Computed values

crystal	symmetry	theory	remark	energy relative to the P-4m2 order with 100% unlike pairs [meV/atom]
TiMnFe2Ir2Al2	#82	rMS-RPBEl	doubtful: it includes the strain energy of another functional's geometry	48.70